- Cs3HF2(001) slab (Immm), 19.2 Å film: PBEsol+D3(BJ) electron affinity 0.69 eV
- CaCl2, (001) slab, about 10 Å thick, with Mg for the outermost Ca: GGA-PBEsol electron affinity 2.54 eV
- CdPSe3 (R-3), nanosheet, 2 layers: rev-vdW-DF2 electron affinity 4.69 eV
- m-ZrO2(001) slab, 10.4 Å film: PBE0@PBE electron affinity 2.43 eV; vs experiment: ZrO2 (phase not stated): electron affinity 2.5 eV
- ordered Mg0.75Zn0.25S(11-20) slab (P-6m2), 10.6 Å film: PBE+D3(BJ) electron affinity 3.56 eV
- Pb2SnSeTe2 (Imm2), (100) surface, 8.9 Å film: HSE06 electron affinity 3.66 eV
- argutite (GeO2), (110) face, 12.5 Å film: PBE+D3(BJ) electron affinity 6.40 eV
- MoSeTe (Cm), nanosheet, 2 layers: HSE06@PBE (remark: doubtful) electron affinity 3.49 eV
- H2ZnO2 (P-3m1), sheet, 3 layers: revPBE+D3(BJ) electron affinity 0.90 eV
- Ga3P2As(100) slab (I-4m2), 3.9 Å film: MS2 electron affinity 3.50 eV
- ordered CdS0.5Se0.5(11-20) slab (R3m), 6.4 Å film: HSE06 electron affinity 3.85 eV
- ordered Ga0.2Al0.8P0.2Sb0.8(11-20) slab (R3m), 4.3 Å film: GGA-PBE electron affinity 3.48 eV
- ordered Sb2S1.5Te1.5(010) slab (C2/m), 6.1 Å film: GGA-PBEsol electron affinity 4.46 eV
- ordered Si0.5Ge0.5O2(100) slab (Cmmm), 9.2 Å film: PW91 electron affinity 5.54 eV
- ordered Cd0.5Zn0.5O(11-20) slab (P3m1), 5.2 Å film: GGA-PBE electron affinity 4.69 eV
- ordered W0.5Mo0.5Te2 (C2/m), nanosheet, 1 layer: HSE06@PBE electron affinity 3.21 eV
- HgGaAlO4(11-20) slab (R3m), 4.7 Å film: GGA-PBEsol electron affinity 4.99 eV
- LiAg3Cl4 (C2/m), (100) surface, 6.4 Å film: GGA-PBE electron affinity 3.84 eV
- corundum-type Ga2O3(0001) slab, 13.4 Å film: LDA electron affinity 4.43 eV; vs experiment: Ga2O3 (β): electron affinity 4 eV (bulk)
- ordered CsCl0.5I0.5(11-20) slab (R-3m), 10.0 Å film: PBE0@PBE electron affinity 0.80 eV
- rock-salt PbTe(110) slab (Fm-3m), 9.2 Å film: GGA-PBEsol electron affinity 3.94 eV; vs experiment: PbTe (cubic, Fm-3m): electron affinity 4.6 eV (298 K)
- In4O3Te3(010) slab (Cm), 4.2 Å film: GGA-PBEsol electron affinity 4.18 eV
- Ga3SeS2 (C2/m), nanosheet, 2 layers: PBE+D3(BJ) electron affinity 3.99 eV
- CdSnSeTe(11-20) slab (R3m), 6.4 Å film: GGA-PBEsol electron affinity 3.59 eV